Computed values

Compound & Method & Remark & Result \\
\hline
(ZnO)0.602(GeO2)0.323(Al2O3)0.075 glass & r²SCAN & a learned potential made the glass & static dielectric constant 10.2 \\
Si25B15C50N10 glass (at.%, 2.994 g/cm3) & r2SCAN+rVV10 & a learned potential made the glass & Young's modulus 351 GPa; mean coordination 3.78; mean bond length 1.712 Å; formation energy 0.127 eV/atom; pressure 7.8 GPa \\
SiO1.53N0.313 glass & r2SCAN+rVV10 & a learned potential made the glass & density 2.413 g/cm³; Young's modulus 99.0 GPa; mean coordination of the cations 3.98; mean bond length 1.646 Å; formation energy -2.57 eV/atom \\
amorphous Zn55Si30W15 oxide & r2SCAN+rVV10 & a learned potential made the glass & density 4.891 g/cm³; Young's modulus 75.0 GPa; mean coordination of the cations 4.34; mean bond length 1.860 Å; formation energy -2.23 eV/atom \\
(TiO2)0.83(Bi2O3)0.17 glass & r2SCAN+rVV10 & a learned potential made the glass & density 5.648 g/cm³; Young's modulus 93.9 GPa; mean coordination of the cations 5.78; mean bond length 2.067 Å; formation energy -2.82 eV/atom \\
(SiO2)0.701(Al2O3)0.169(La2O3)0.13 glass & r2SCAN with HSE06's shift & a learned potential made the glass & refractive index at 633 nm 1.644 \\
Si0.67B0.33O0.597N0.825 glass & r2SCAN+rVV10 & a learned potential made the glass & density 2.589 g/cm³; Young's modulus 153 GPa; mean coordination of the cations 3.67; mean bond length 1.629 Å; formation energy -1.67 eV/atom \\
amorphous Zn64Ge30In6 oxide & r²SCAN & a learned potential made the glass & static dielectric constant 12.4 \\
Ge50Se50 glass (at.%) & r2SCAN+rVV10 & a learned potential made the glass & density 4.778 g/cm³; Young's modulus 30.4 GPa; mean coordination 3.01; mean bond length 2.483 Å; formation energy -0.117 eV/atom \\
glassy Cu50Ti21Nb10B19 (at.%) & r²SCAN & a learned potential made the glass & density 7.139 g/cm³; mean bond length 2.579 Å; formation energy -0.0647 eV/atom \\
Ge25Te20Se55 glass (at.%) & r²SCAN & a learned potential made the glass & static dielectric constant 9.87 \\
(Nb2O5)0.282(TeO2)0.718 glass & r²SCAN & a learned potential made the glass & static dielectric constant 28.4 \\
(PbO)0.513(BaO)0.462(Bi2O3)0.026 glass & r2SCAN+rVV10 & a learned potential made the glass & density 6.990 g/cm³; Young's modulus 32.7 GPa; mean coordination of the cations 4.31; mean bond length 2.510 Å; formation energy -1.94 eV/atom \\
amorphous Sb24.5As24Ge11.5Se40 & HSE & a learned potential made the glass & calculated gap without tail states 1.63 eV \\
non-crystalline 66.7SiO$_{2}$-20K$_{2}$O-7.3Na$_{2}$O-6P$_{2}$O$_{5}$ (mol%) & r2SCAN+rVV10 & a learned potential made the glass & density 2.373 g/cm³; Young's modulus 35.9 GPa; mean coordination of the cations 4.93; mean bond length 2.204 Å; formation energy -2.72 eV/atom \\
non-crystalline SiBAlOxNy (Si:B:Al = 78:12:10, O:N = 80:20) & r2SCAN with HSE06's shift & a learned potential made the glass & calculated Tauc gap 6.24 eV; refractive index at 633 nm 1.580 \\
La0.5Sc0.5O1.286N0.143 glass & r2SCAN+rVV10 & a learned potential made the glass & density 5.295 g/cm³; Young's modulus 98.7 GPa; mean coordination of the cations 6.07; mean bond length 2.309 Å; formation energy -3.50 eV/atom \\
amorphous Si88Al7B5 oxynitride with 63% N & r²SCAN & a learned potential made the glass & static dielectric constant 7.22 \\
(HfO2)0.614(Ga2O3)0.163(ZrO2)0.181(Ta2O5)0.042 glass & r2SCAN with HSE06's shift & a learned potential made the glass & calculated Tauc gap 5.06 eV; refractive index at 633 nm 2.044 \\
amorphous Zr50Bi31Ti19 oxide & r2SCAN+rVV10 & a learned potential made the glass & density 6.290 g/cm³; Young's modulus 93.7 GPa; mean coordination of the cations 5.95; mean bond length 2.146 Å; formation energy -2.94 eV/atom \\
glassy Co41Fe40Ta5B14 (at.%) & r²SCAN & a learned potential made the glass & density 8.716 g/cm³; mean coordination 12.3; mean bond length 2.497 Å; formation energy 0.0230 eV/atom \\
amorphous Al38Si37Y25 oxynitride with 29% N & HSE & a learned potential made the glass & calculated gap with tail states 4.22 eV \\
(Al2O3)0.248(MgO)0.411(Ta2O5)0.17(SiO2)0.17 glass & HSE & a learned potential made the glass & calculated gap with tail states 5.15 eV \\
Ge34As19Sb7S40 glass (at.%) & r2SCAN+D3 & a learned potential made the glass & formation energy -0.109 eV/atom \\
Si16B34C10N40 glass (at.%, 3.008 g/cm3) & r2SCAN+rVV10 & a learned potential made the glass & Young's modulus 349 GPa; mean bond length 1.612 Å; formation energy -0.702 eV/atom; pressure 6.5 GPa \\
(SiO2)0.65(Y2O3)0.159(La2O3)0.115(ZrO2)0.076 glass & r²SCAN & a learned potential made the glass & static dielectric constant 12.1 \\
Si0.91Sr0.09O0.588N0.882 glass & r2SCAN+rVV10 & a learned potential made the glass & density 2.947 g/cm³; Young's modulus 147 GPa; mean coordination of the cations 4.23; mean bond length 1.844 Å; formation energy -1.78 eV/atom \\
Si0.71Zr0.17Ba0.12O0.752N0.752 glass & r2SCAN+rVV10 & a learned potential made the glass & density 3.726 g/cm³; Young's modulus 126 GPa; mean coordination of the cations 4.76; mean bond length 2.025 Å; formation energy -2.15 eV/atom \\
amorphous Ge50S30Te20 & r2SCAN with HSE06's shift & a learned potential made the glass; this method failed a lab check: Tauc gap, between like materials & calculated Tauc gap 0.513 eV \\
amorphous La64Si36 oxynitride with 30% N & HSE & a learned potential made the glass & calculated gap with tail states 3.90 eV \\
(Al2O3)0.313(Y2O3)0.232(SiO2)0.456 glass & r²SCAN & a learned potential made the glass & formation energy -3.272 eV/atom \\
glassy W58Mo15B27 (at.%) & r²SCAN & a learned potential made the glass & density 15.29 g/cm³; mean coordination 12.1; mean bond length 2.690 Å; formation energy 0.106 eV/atom \\